Computed values

compound	case	functional	remark	result
adsorbate-free β-Si3N4(0001)	surface N atom (bonded to 3 Si, and to Hf of the adsorbate; 1.7 Å below the adsorbate-free surface's top heavy atom; one of 6 alike) beside the adsorbed product of the step HfCl3* → HfCl2* + Cl* (earlier: HfCl4 dissociates at its bond to Cl), coverage 0.67 × 10¹⁴ cm⁻²	r2SCAN on r2SCAN+rVV10 geometries	the surface is metastable, as it has a lower form; the product may have lower forms	ground-state Bader charge of N -2.27 e; atoms-in-molecules (AIM) charge on N with the core vacancy present and its charge counted -1.73 e; range of initial-state N 1s core-level shifts among like atoms (max − min) 0.28 eV
a-SiO2 (4.1 Si-CH3/nm²)	N atom (in a molecule with no bond to the surface; bonded to 2 C and Hf; one of 3 alike) of intact adsorbed HfCp(NMe2)3, coverage 0.69 × 10¹⁴ cm⁻²	r2SCAN on r2SCAN+rVV10 geometries	one small patch, and a learned potential made the glass	ground-state Bader charge of N -1.29 e; atoms-in-molecules (AIM) charge on N with the core vacancy present and its charge counted -1.20 e; adsorbate Bader electron gain in the core-hole state (overstates charge transfer) 0.05; range of initial-state N 1s core-level shifts among like atoms (max − min) 0.08 eV